Calculated properties

| Formula | Space group | Case | Theory | Result |
|---|---|---|---|---|
| InAlO₃ | R3m | - | r²SCAN | magnetic moment 0.00 μB per atom |
| La₂BiN | R3̄m | - | r2SCAN+rVV10 | volume 25.2 Å³ per atom |
| Sc₂Ti₁₉Al₃₉ | Pmmm | (100) face | r²SCAN | surface energy 1.86 J/m² |
| clinoenstatite (magnesium metasilicate) | P2₁/c | Clᵢ defect | r2SCAN, against HSE06's band edges | defect's donor level, below the conduction-band bottom 4.20 eV; defect's acceptor level, above the valence-band top 2.53 eV; defect's deepest level, from the nearer band edge 2.53 eV |
| Ti₇C₄Bi₃ | Immm | - | r2SCAN+rVV10 | volume 16.1 Å³ per atom |
| Pt₂GaGeSe₈ | C2/m | - | r2SCAN+D4 | density 7.53 g/cm³; energy above competing phases 58 meV/atom; states at Fermi level 0.29 per eV per atom |
| K₆Li₃Al₃Sb₂As₄ | C2/c | - | r2SCAN+rVV10 | bulk modulus 27 GPa |
| Ti3Ni3Sb4 | I-43d | - | r²SCAN | shear modulus 43 GPa; Young's modulus 115 GPa |